PBEsol gives Ga₃AlN₃P (No. 6) an alloy formation enthalpy from the Pm parent compounds Al₄N₃P and Ga₄N₃P of 30.55 meV per atom.